Simulation summary

According to hybrid DFT (HSE06), the (100) surface of tetragonal La$_5$SiTe$_4$ (space group I4/m, tetragonal) (10.0 Å film) (remark: doubtful: it includes the strain energy of another functional's geometry) has an E$_{surf}$ of 0.77 J/m2. At the hybrid DFT (HSE06) level, the (001) surface of tetragonal ScY$_4$La$_4$ (space group I4/mmm, tetragonal) (7.6 Å film) (remark: doubtful: it includes the strain energy of another functional's geometry) shows an E$_{surf}$ of 0.87 J/m2. At the hybrid DFT (HSE06) level, the (100) surface of tetragonal IrSrBN (space group P4/nmm, tetragonal) (9.4 Å film) (remark: doubtful: it includes the strain energy of another functional's geometry) shows an E$_{surf}$ of 1.55 J/m2. At the r2SCAN+rVV10+SOC level, the (110) surface of tetragonal PtIrW$_2$ (space group P4/mmm, tetragonal) (9.6 Å film) shows an E$_{surf}$ of 3.74 J/m2.